With r²SCAN, we obtain for a (010) slab of TiWSi<sub>4</sub> (space group Amm2, no. 38) (5.0 Å thick film) a computed band gap of 0.00 eV.
Calculations on a (11-20) slab of WP (space group P-6m2, no. 187) (8.0 Å thick film) with LDA yield a density of states within about 0.2 eV of the Fermi level of 0.764 states/eV per atom.
With MS2, we obtain for a (10-10) slab of SrMg<sub>2</sub>FeH<sub>8</sub> (space group P-3m1, no. 164) (11.7 Å thick film) (remark: doubtful: it includes the strain energy of another functional's geometry) a surface energy of 0.53 J/m².
With PET-MAD-S 1.6 (machine-learned potential), we obtain for ordered WSi<sub>1.5</sub>Ge<sub>0.5</sub> (space group Amm2, no. 38) a bulk modulus of 193 GPa.
Calculations on a (10-10) slab of wurtzite SiC (H-terminated 8.0 Å slab) with PBE+D3 yield a computed smallest direct gap of 3.268 eV. Experiment gives bulk SiC (cubic, F-43m) a smallest direct gap of 6.0 eV (300 K).
With GGA-PBE, we obtain for a (001) slab of Fe<sub>4</sub>Ni (space group I4/mmm, no. 139) (21.3 Å thick film) a net magnetic moment of 2.26 μB per atom.
With GGA-PBE, we obtain for GeC<sub>7</sub> (space group P-43m, no. 215) a lattice constant a of 3.865 Å.
Calculations on a (100) slab of MnP-type NiSi (7.7 Å thick film) with GGA-PBE yield a work function of 4.76 eV. As measured, NiSi (Pnma) has a work function of 4.82 eV.
Calculations on a (001) slab of tetragonal LaC<sub>2</sub> (space group I4/mmm, no. 139) (13.1 Å thick film) with r²SCAN yield a work function of 3.84 eV.
Calculations on a (11-20) slab of TiMoN<sub>2</sub> (space group P-6m2, no. 187) (4.3 Å thick film) with GGA-PBEsol yield a density of states within about 0.2 eV of the Fermi level of 0.864 states/eV per atom.
Calculations on a 2D form of ordered BiSbSe<sub>1.5</sub>Te<sub>1.5</sub> (space group Cm, no. 8) (1L) with HSE06@PBE yield a computed smallest direct gap of 1.712 eV.
With GGA-PBEsol, we obtain for a (010) slab of CdHgZnTe<sub>3</sub> (space group Imm2, no. 44) (4.5 Å thick film) an ionization potential of 5.17 eV.